Computed values

PBEsol gives a neutral In monovacancy (site 3 of 4) in In2AlN3 (P3m1, #156) (36-atom cell, from the pure elements) a formation energy of 6.4 eV.
LDA gives the (11-20) surface of CaZnGe (P-6m2, #187) (8.4 Å film) a work function of 3.4 eV.
optB88-vdW gives the (010) surface of Sr2ZnGeN (P21/m, #11) (3.8 Å film) an ionization energy of 2.5 eV.
r²SCAN gives full-Heusler TiMn2Ge (Fm-3m, #225) (remark: doubtful) a net magnetic moment of 1.0 μB/atom.
PBEsol predicts that the (001) surface of Au2Al (I41/amd) (17.1 Å film) has a density of states within about 0.2 eV of the Fermi level of 0.287 states/eV per atom.
r²SCAN predicts that Zn-site Mg (site 1 of 2) in SrZn3 (Pmmn, #59) (16.7% Mg) has a lattice constant a of 4.381 Å, a lattice constant b of 7.097 Å, a lattice constant c of 6.107 Å, a mean distance from the doped site to its 6 nearest neighbours of 2.738 Å and a change in volume per atom of 6.459 %.
r2SCAN+SOC predicts that Pd6Pt2Zn3Cd (I4mm, #107) has a density of states within about 0.4 eV of the Fermi level of 0.567 states/eV per atom.
rVV10 predicts that a 2D sheet of Zr2Sn3S5Se5 (Cm, #8) (1 layer) has a cleavage energy of 0.4 J/m2.
r²SCAN predicts that Co-site Ni in TlCoB2O6 (R-3, #148) (1 in 4) has a mean distance from the doped site to its 6 nearest neighbours of 1.979 Å.
r2SCAN+rVV10 gives a neutral Cl monovacancy in TlGeVCl6 (P312, #149) (27-atom cell, from the pure elements) (remark: doubtful: it includes the strain energy of another functional's geometry) a formation energy of 2.1 eV.
PBEsol predicts that Hf3N2 (R-3c, #167) has a formation energy of -1.6 eV/atom.
MVS gives the (110) surface of AuCu2Zn (Pmmm, #47) (17.4 Å film) a work function of 4.8 eV.
MACE-MPA-0 (machine-learned potential) gives Ti2InAl (P4/mmm, #123) a bulk modulus of 110 GPa.
LDA predicts that the (110) surface of LaScAl2 (P4/mmm) (12.5 Å film) has a density of states within about 0.2 eV of the Fermi level of 0.763 states/eV per atom.
r2SCAN+D4 gives a neutral Cd monovacancy (site 3 of 5) in Cd5Zn3S7Se (P3m1, #156) (48-atom cell, from the pure elements) (remark: doubtful: it includes the strain energy of another functional's geometry) a formation energy of 4.4 eV.
LDA gives the (100) surface of NaAg2AsO4 (I-42m, #121) (9.9 Å film) an ionization energy of 5.9 eV.
vdW-DF2 predicts that Pt-site Cu (10-fold site) in ZrPt7Ge2 (Fmmm, #69) (1 in 21) has a density of states within about 0.4 eV of the Fermi level of 0.306 states/eV per atom.
PBEsol predicts that a neutral In monovacancy in spinel MgIn2Se4 (28-atom cell, from the pure elements) has a formation energy of 4.6 eV.
GFN1-xTB (tight binding) predicts that Al2Ga2PAs2Sb (P1) has a longitudinal speed of sound in a polycrystal of 4.823 km/s, a transverse speed of sound in a polycrystal of 2.546 km/s and an elastic Debye temperature of 296.0 K.
r²SCAN gives Sb-site Bi in La2AsSb (R-3m, #166) (1 in 7) a lattice constant a of 4.503 Å, a lattice constant c of 22.22 Å, a mean distance from the doped site to its 6 nearest neighbours of 3.279 Å and a change in volume per atom of 0.333 %.
r2SCAN+SOC gives Ca-site Mg in Ca2PdCuP2 (P-6m2, #187) (1 in 18) (remark: doubtful: it includes the strain energy of another functional's geometry) a substitution energy of 1.8 eV.
HSE06+D3(BJ) gives Nb8SeS3 (I4mm, #107) a volume of 16 Å³/atom.
r²SCAN gives LaAu3 (P63/mmc) a formation energy of -0.7 eV/atom.
HISS predicts that neutral F at an interstitial site in Cs5Br3I2 (C2/m, #12) (30-atom cell) (remark: doubtful: the k-mesh, or the interpolation on it, may be too coarse) has a computed widest gap near the Fermi level of 5.170 eV.